Task: estimate the DFT-r2SCAN result for Ni2AuZn3 (space group P4/mmm, no. 123).
Answer: σ_abs/V for a small spherical nanoparticle in water at λ = 400–700 nm 22 μm²/μm³ and σ_abs/V for a small spherical nanoparticle in water at λ = 700–1350 nm 4.7 μm²/μm³

Q: What does DFT-r2SCAN give for YPd5Au2 (space group I4/mmm)?
A: The σ_abs/V for a small spherical nanoparticle in water at λ = 400–700 nm is 16 μm²/μm³ and the σ_abs/V for a small spherical nanoparticle in water at λ = 700–1350 nm is 4.5 μm²/μm³.

Q: What does DFT-r2SCAN give for La2Ni7 (space group P63/mmc)?
A: The σ_abs/V for a small spherical nanoparticle in water at λ = 400–700 nm is 14 μm²/μm³ and the σ_abs/V for a small spherical nanoparticle in water at λ = 700–1350 nm is 3.9 μm²/μm³.

Task: estimate the DFT-r2SCAN result for ScTiCo (space group P-62m, no. 189).
Answer: σ_abs/V for a small spherical nanoparticle in water at λ = 400–700 nm 9.7 μm²/μm³ and σ_abs/V for a small spherical nanoparticle in water at λ = 700–1350 nm 4.8 μm²/μm³

Task: estimate the DFT-r2SCAN result for VFeNiRu (space group Pmmm).
Answer: σ_abs/V for a small spherical nanoparticle in water at λ = 400–700 nm 7.7 μm²/μm³ and σ_abs/V for a small spherical nanoparticle in water at λ = 700–1350 nm 3.0 μm²/μm³

Q: What does DFT-r2SCAN give for Sr2Cu2Ga (space group C2/c, no. 15)?
A: The σ_abs/V for a small spherical nanoparticle in water at λ = 400–700 nm is 33 μm²/μm³ and the σ_abs/V for a small spherical nanoparticle in water at λ = 700–1350 nm is 5.0 μm²/μm³.

Q: What does DFT-r2SCAN give for LiAg2Ge (space group Fm-3m, no. 225)?
A: The σ_abs/V for a small spherical nanoparticle in water at λ = 400–700 nm is 25 μm²/μm³ and the σ_abs/V for a small spherical nanoparticle in water at λ = 700–1350 nm is 3.8 μm²/μm³.

Q: What does DFT-r2SCAN give for Sc3TiNi8 (space group R3m, no. 160)?
A: The σ_abs/V for a small spherical nanoparticle in water at λ = 400–700 nm is 16 μm²/μm³ and the σ_abs/V for a small spherical nanoparticle in water at λ = 700–1350 nm is 2.9 μm²/μm³.

Q: What does DFT-r2SCAN give for Ca6MgIn (space group I4/mmm, no. 139)?
A: The σ_abs/V for a small spherical nanoparticle in water at λ = 400–700 nm is 49 μm²/μm³ and the σ_abs/V for a small spherical nanoparticle in water at λ = 700–1350 nm is 5.1 μm²/μm³.

Q: What does DFT-r2SCAN give for ScHfRh2 (space group Fm-3m, no. 225)?
A: The σ_abs/V for a small spherical nanoparticle in water at λ = 400–700 nm is 20 μm²/μm³ and the σ_abs/V for a small spherical nanoparticle in water at λ = 700–1350 nm is 8.7 μm²/μm³.

Q: What does DFT-r2SCAN give for PdAu4 (space group C2/m, no. 12)?
A: The σ_abs/V for a small spherical nanoparticle in water at λ = 400–700 nm is 24 μm²/μm³ and the σ_abs/V for a small spherical nanoparticle in water at λ = 700–1350 nm is 5.0 μm²/μm³.

Q: What does r2SCAN+rVV10 give for Nb2PtSe2S4 (space group C2/m, no. 12)?
A: The σ_abs/V for a small spherical nanoparticle in water at λ = 400–700 nm is 7.7 μm²/μm³ and the σ_abs/V for a small spherical nanoparticle in water at λ = 700–1350 nm is 5.4 μm²/μm³.

Task: estimate the DFT-r2SCAN result for Hf3IrSi3 (space group C2/m, no. 12).
Answer: σ_abs/V for a small spherical nanoparticle in water at λ = 400–700 nm 12 μm²/μm³ and σ_abs/V for a small spherical nanoparticle in water at λ = 700–1350 nm 5.2 μm²/μm³

Q: What does DFT-r2SCAN give for ZrPd6Cu (space group P4/mmm, no. 123)?
A: The σ_abs/V for a small spherical nanoparticle in water at λ = 400–700 nm is 10 μm²/μm³ and the σ_abs/V for a small spherical nanoparticle in water at λ = 700–1350 nm is 5.4 μm²/μm³.

Q: What does DFT-r2SCAN give for Ba2Pd6BiAs (space group R-3m, no. 166)?
A: The σ_abs/V for a small spherical nanoparticle in water at λ = 400–700 nm is 22 μm²/μm³ and the σ_abs/V for a small spherical nanoparticle in water at λ = 700–1350 nm is 7.1 μm²/μm³.

Task: estimate the DFT-r2SCAN result for Li3Zn2Sn4 (space group P6_3/mmc, no. 194).
Answer: σ_abs/V for a small spherical nanoparticle in water at λ = 400–700 nm 8.8 μm²/μm³ and σ_abs/V for a small spherical nanoparticle in water at λ = 700–1350 nm 6.7 μm²/μm³